Computed values

| Formula | Symmetry | System | Theory | Remark | Theoretical band gap E$_{g}$ [eV] | lab value |
|---|---|---|---|---|---|---|
| trigonal selenium | #152 | -2% biaxial strain parallel to (0001) | DFT-LDA | doubtful: it relaxed to a cell whose proportions differ from the given one's by over 8% | 0.00 | unstrained Se (grey (trigonal), P3121): band gap 1.8 eV |
| zinc metastannate | #161 | keeping the CdSnO$_{3}$ lattice | DFT-LDA | - | 0.67 | unstrained ZnSnO3 (R3c): band gap 3.4 eV |